DFT results

r2SCAN+rVV10 predicts that a surface O atom (bonded to Ge, and to Zr of the adsorbate; level with the adsorbate-free surface's top heavy atom) beside the adsorbed product of the step O-H* + Zr(NMe2)4 → O-Zr(NMe2)3* + HNMe2 on Ge(100)-(2×1) with every dimer capped by one OH and one H, the OH groups aligned on one side of the row (coverage 0.78 per nm²) (remark: the product may have lower forms) has a r(O-Ge) of 1.77 angstrom and an oxygen–zirconium bond distance to the adsorbate of 1.96 angstrom.